- Ga<sub>5</sub>InSb<sub>6</sub> (No. 156): B3LYP calculated smallest direct gap 0.604 eV
- Ni<sub>3</sub>Pt<sub>3</sub>Co<sub>3</sub>WMn<sub>2</sub> (No. 2): GGA-PBEsol average volume per atom 12 A^3/atom